* hexagonal Mo2Cu3Ni (#187): PET-OMat-S (machine-learned potential) heat of formation 0.26 eV per atom
* orthorhombic CGe2Si5 (#25): GGA-PBEsol heat of formation 0.22 eV per atom
* tetragonal Hf3TiC2N2 (#123): PET-OMat-S (machine-learned potential) heat of formation -1.42 eV per atom
* orthorhombic In6AsSb5 (#25): rMS-RPBEl heat of formation -0.12 eV per atom